Simulation summary

| Crystal | Symmetry | System | Theory | ML-potential V_F diffusion barrier E_mig for transport in all three directions [eV] |
|---|---|---|---|---|
| ZnCo2F6 | P42/mnm | ion: F, by: vacancy, directions: 3 | a learned potential (on structures that it relaxed and DFT didn't) | 0.71 |